Calculated properties

| Crystal | Symmetry | Case | Functional | Result | expt. |
|---|---|---|---|---|---|
| D022 TiAl3 | - | - | PBEsol | intrinsic resistivity at 300 K 9.9 μΩ cm | TiAl3 (I4/mmm): resistivity 20 μΩ cm (film, approximate value) |
| zinc-blende ZnSe | F-43m | uniaxially strained by -1% along [001] | rSCAN | electron band mass 0.13 m₀ | unstrained ZnSe (F-43m): electron mass 0.16 m_e (298 K, density-of-states) |